Simulation summary

formula  space group  system  method  remark  result
bare GaN(10-10)  -  reaction TiCl4 → TiCl3* + Cl* (dissociative adsorption), in-plane supercell area of 0.99 nm²  r²SCAN+rVV10  other bonds change too; the saddle covers only a later part of the step; so low a frequency is only rough  lower bound on the transition state's imaginary frequency 82 cm-1
manganese-containing Σ = 7 (321)[1̄11] symmetrical tilt boundary in body-centred cubic Mo  -  solute in place of Mo, solute density per area 2.69 nm⁻²  LDA  the solute changed the boundary's structure; the functionals differ on the solute's moment  magnetic moment of the Mn solute 0.00 μB
amorphous multicomponent oxide with In, Ga and Zn cations in a mole ratio of 3:1:1  -  In atom (bonded to 5 O; to 6 O without the defect; 2.99 Å from the defect) at interstitial H (charge -1; as a hydroxyl; nearest metals Zn at 2.3 Å, In at 2.5 Å, Zn at 2.5 Å, In at 2.7 Å and In at 3.0 Å)  LAK on r²SCAN geometries  such values missed their lab check, which had only other elements; a learned potential made the glass; metals trap two of the electrons, and in HSE06 such forms are almost never as stable as charge +1  quadrupole coupling C_Q of ¹¹⁵In 186 MHz
amorphous multicomponent oxide with In, Ga and Zn cations in a mole ratio of 4:1:1  -  O atom (bonded to 1 In and 2 Ga; 2.86 Å from the defect) at an O vacancy (charge +2; the missing O was bonded to 2 In and 1 Ga; nearest metals In at 2.5 Å, Ga at 2.6 Å, In at 2.6 Å, In at 3.2 Å and In at 3.5 Å)  r²SCAN  such values missed their lab check; a learned potential made the glass; the sign means little, as η is near 1  quadrupole coupling C_Q of ¹⁷O 3.08 MHz; field-gradient asymmetry η 0.94
bare SrO-terminated tetragonal SrTiO₃(001)  -  etch step SF4(g) → F (on 2 Sr) + F (on 3 Sr and 1 Ti) + SF2 (on 2 O and 2 Sr), with the surface's Ti-O, Sr-O and Sr-O parted (SF4 breaking its S-F bond), surface area of 1.21 nm² per cell  ωB97M-V//r²SCAN+rVV10  not checked against measurements; the path starts from an adduct; the saddle covers only a later part of the step  activation barrier (from the start of the path) 0.04 eV; transition-state energy (relative to the separated reactants) -2.63 eV
Si2H6 adsorbed on Co/Si-terminated CoSi(100) precovered with 8.5 Cl per nm²  -  1.17 nm² cell  r²SCAN+rVV10//rev-vdW-DF2  the same calculation in rev-vdW-DF2 missed its lab check on clean surfaces; the surface itself rearranges; it may split as it lands; the slab's lower magnetic state isn't used  adsorption energy (negative if bound) -0.29 eV
Ru  P6₃/mmc, #194  randomly placed Ta atoms on Ru sites, 3.1 for every 100 atomic sites of the perfect crystal  r²SCAN on PBEsol geometries  -  density of states at the Fermi level 0.77 states/(eV atom)
model 2 of an amorphous SiO₂ film on amorphous InGaZnO₄  -  Si atom (bonded to 4 O at 1.60 to 1.64 Å; 3.4 Å from the defect's centre; 1.2 Å into the amorphous SiO2 from the interface) at an O vacancy (charge 0; 2.9 Å into the amorphous SiO2 from the interface) in a stack  HSE  one small model of the interface; includes a wider rearrangement of the stack; atoms move off their sites; the carrier is trapped on other atoms nearby  intrinsic-atomic-orbital (IAO) charge of Si (ground state) 1.80 e
bixbyite In2O3  Ia-3  Mo on In's site next to N on O's site, charge +1, spin 1/2, on the In site with 6 O at a mean 2.19 Å, about C1 symmetry, nucleus: Mo with 1 N at 1.76 Å and 5 O at 1.99 to 2.21 Å, part of the defect and with the most spin  PBEsol on HSE06 geometries  not checked against measurements; not a gapped ground state in this method  quadrupole coupling eQVzz/h of ⁹⁵Mo -2.09 MHz
clean NiSi(010) surface (indexed in Pnma with b as the shortest axis)  -  surface Ni atom (bonded to 4 Si, and to I and Hf of the adsorbate; 0.2 Å above the adsorbate-free surface's top heavy atom) beside reacted HfI4 (split into HfI2 (on Ni and Si), I (on Ni) and I (on Si)), adsorbate coverage of 0.89 per nm²  RPBE ΔSCF on r²SCAN+rVV10 geometries  its lab check passed, but had no case like this; the thin slab distorts; the surface is metastable, as it has a lower form; other products may be lower  core-level Ni 2p3/2 binding-energy shift (relative to the substrate's own line) -0.69 eV
wurtzite AlN  P63mc  Zr on Al's site, charge -1, 2 unpaired electrons, no free-carrier scattering, 1e20 defects/cm³, averaged over directions  HSE06 (partly with r²SCAN force constants) + T-matrix and Boltzmann transport  the same calculation in r2SCAN missed its lab check on dopants that give free carriers; leaves out scattering by the defect's spin or reorientation; from a small supercell, whose images affect the defect strongly  lattice thermal conductivity at 300 K (with only the defect's mass change) 161 W/(m K)
baddeleyite (ZrO₂)  -  Ru at the Zr position (RuZr), charge +1, spin 3/2, about C1 symmetry, nucleus: Zr with 7 O at 2.04 to 2.25 Å, 3.2 Å from the atom with the most spin  r²SCAN on HSE06 geometries  not checked against measurements; the sign means little, as η is near 1  quadrupole coupling eQVzz/h of ⁹¹Zr -19.3 MHz
the reaction CH3CH(CH3)OH* → CH3C(CH3)OH* + H* on Ir(111) precovered with 7.8 CO per nm²  -  1.03 nm² cell  harmonic transition-state theory on r²SCAN+rVV10//rev-vdW-DF2  the same calculation in rev-vdW-DF2 missed its lab check on clean surfaces' barriers; the layer rearranges into a higher form than its reference, and a lower one may exist; the barrier may be too high, as the path starts above the reactants' lowest state; the barrier may be too low, as DFT didn't follow the whole path; may be too fast, as any rise to the separated fragments isn't counted  log10 of the forward rate constant in s⁻¹ (200 °C) 6.6; log10 of the forward rate constant in s⁻¹ (300 °C) 7.8; log10 of the forward rate constant in s⁻¹ (400 °C) 8.6
MgZnO₂ (Pmc21) with 6.25% of the Mg sites occupied by In (1.3×10²¹ cm⁻³)  -  ordered alloy, neutral dopants in a periodic supercell, undoped r2SCAN lattice parameters, without SOC  HSE06 on r²SCAN geometries  not checked against measurements  number of free electrons per dopant 1; calculated band gap of the undoped host 3.844 eV
WZ Al₀.₈₆B₀.₁₄N(0001) between (0001)-oriented titanium plates with no voltage across them  -  single-domain film 8 cation planes thick, less abundant cation ordered in zigzag chains, hexagonal close-packed titanium strained to match the film  TASK on r²SCAN+rVV10 geometries  the same calculation in r2SCAN+rVV10 missed its lab check; an electrode reconstructed; an interface reacted; includes any change in the interface's bonding  change in the electron barrier on polarization switching (pointing away from the electrode minus toward it) 0.04 eV
Si-I  -  substitutional Te (TeSi), zero net charge  PBEsol (partly with r²SCAN force constants) + T-matrix and Boltzmann transport  the same calculation in r2SCAN missed its lab check; rough, as its electronic state depends on the k-points; sensitive to a small gap between the defect's levels  lattice thermal conductivity at 300 K (1e17 defects/cm³) 130 W/(m K); lattice thermal conductivity at 300 K (1e18 defects/cm³) 123 W/(m K); lattice thermal conductivity at 300 K (1e19 defects/cm³) 96.5 W/(m K); lattice thermal conductivity at 300 K (1e20 defects/cm³) 48.8 W/(m K)
aqueous-phase scission of the germanium–oxygen bond in Ge(OH)₃-OGe(OH)₃ (a molecular model for GeO₂) by H₃PO₄  -  plus 3 explicit H2O, etchant conc. 1 M, proceeding associatively on a path other than the lowest found  ωB97M-V/C-PCM//B3LYP-D4  this method missed its lab check  Gibbs energy barrier at 25 °C (largest rise from the reactants or any minimum reached first) 45.1 kJ/mol
ligand redistribution TiHBr₃(g) + AlH₃(g) → TiH₂Br₂(g) + AlH₂Br(g)  -  -  collision-limit rate theory on CCSD(T)//ωB97X-D3(BJ)  not checked against measurements; no saddle was found, and the real rate may be far lower; the pair may be trapped as a complex  log10 of an upper bound on the rate constant in cm³ molecule⁻¹ s⁻¹ (100 °C, high-pressure limit) -14.5; log10 of an upper bound on the rate constant in cm³ molecule⁻¹ s⁻¹ (200 °C, high-pressure limit) -13.1; log10 of an upper bound on the rate constant in cm³ molecule⁻¹ s⁻¹ (300 °C, high-pressure limit) -12.1; log10 of an upper bound on the rate constant in cm³ molecule⁻¹ s⁻¹ (400 °C, high-pressure limit) -11.5
the reaction Al(CH3CH(CH2)CH3)(EtCp)* → Al(CH3CH(CH2)CH3)* + (EtCp)* on Al-terminated Ni2Al3(10-11)  -  -  rev-vdW-DF2  this method puts whole depositions too far uphill; an adsorbate's ring lies on the surface, and has nearly left its metal  reaction energy (each species adsorbed separately) -0.89 eV
reaction Ti(CH3)Cl3* → Ti(CH2)Cl3* + H* on Al-terminated γ-TiAl(110) precovered with 3.7 CH3CH(CH2)CH3 per nm²  -  in-plane cell area 1.37 nm²  r²SCAN+rVV10//rev-vdW-DF2  the same calculation in rev-vdW-DF2 missed its lab check on clean surfaces' barriers; the barrier may be too high, as the path starts above the reactants' lowest state; the surface itself rearranges; the layer rearranges into a higher form than its reference, and a lower one may exist; may include a further rebuilding of the surface; the slab's lower magnetic state isn't used  energy of the transition state less that on the clean surface, both relative to the gas 1.10 eV
hydroxyl-terminated MgO(111) slab (13.1 bridging OH/nm²) that has adsorbed 6.6 HCl/nm²  -  surface area of 0.92 nm² per cell  r²SCAN+rVV10  a rebuilt layer, which a real surface needn't reach; from a provisional projection  mean ICOHP of the intact back bonds to Mg before the modification (surface O bonded to 1 H of the added atoms) -1.41 eV; mean ICOHP of the intact back bonds to Mg after the modification (surface O bonded to 1 H of the added atoms) -1.02 eV
α-quartz SiO₂(101̄0) covered with vicinal silanols at a density of 7.6 nm⁻²  -  band of the Si-O stretch of OH bonded to Si (the lower in wavenumber of 2 such; 3 modes per cell) at the reacting site before the step O-H* + HfCl4 → O-HfCl3* + HCl, in-plane cell area of 1.3 nm²  r²SCAN+rVV10  such values missed their lab check in r2SCAN+rVV10  harmonic wavenumber of the band's lowest mode 901 cm-1; harmonic wavenumber of the band's highest mode 912 cm-1
a-Ga-Zn-O (cation ratio Ga:Zn = 2:1)  -  O atom (bonded to 2 Ga and 1 Zn; 3.58 Å from the defect) at an O vacancy holding one H (charge +1; as H on metal; the missing O was bonded to 2 Ga and 1 Zn; nearest metals Ga at 1.6 Å, Zn at 2.4 Å, Ga at 2.4 Å, Ga at 3.1 Å and Ga at 3.1 Å)  r²SCAN  not checked against measurements; a learned potential made the glass; without the cell's charged background, about 0.2 eV higher per unit of positive charge; with the core hole its sign may differ  initial-state O 1s binding-energy shift (relative to its element's mean in the defect-free film) 0.30 eV; initial-state O 1s binding-energy shift (relative to the same atom without the defect) 0.04 eV
polar orthorhombic (Pca21) Hf0.75Zr0.25O2 with Si on 3.12% of the cation sites  -  stress-free, one quasi-random Hf23Zr8SiO64 cell, uniform polarization reversal through the tetragonal structure  r²SCAN+rVV10  this method missed its lab check; the tetragonal structure is distorted; real films switch at far lower fields  intrinsic coercive field from the path's steepest slope (forward) 10.8 MV/cm; intrinsic coercive field from the path's steepest slope (backward) 9.4 MV/cm